Computed values

## CdCu$_{2}$SiS$_{2}$Se$_{2}$ [C2], Br-for-S substitution, sublattice concentration 1/8
HSE06 results
calculated largest gap near E$_{F}$: 1.550 eV
calculated HOMO-LUMO gap: 0.000 eV